First-principles data

With HSE06 on r2SCAN geometries, we obtain for an O atom (neighbours Ga at 2.00 Å (which has 5 O), Zn at 2.10 Å (4 O), In at 2.14 Å (5 O), In at 2.43 Å (6 O); 1.91 Å from the defect) at an O vacancy (charge +2; the missing O was bonded to 2 In and 2 Ga; nearest metals Ga at 2.0 Å, Ga at 2.3 Å, In at 2.5 Å, In at 2.5 Å and Ga at 3.0 Å) in amorphous phase of InGaZnO$_4$ (3 K/ps quench) (remark: such values missed their lab check; a learned potential made the glass) a nuclear quadrupole coupling constant C_Q of ¹⁷O of 2.16 MHz and an electric field gradient asymmetry parameter of 0.48.